Calculated properties

| Crystal | Symmetry | Theory | Density of states within about 0.4 eV of the Fermi level [states/eV per atom] |
|---|---|---|---|
| CdLiC12 | P6/mmm | GFN1-xTB (tight binding) | 0.111 |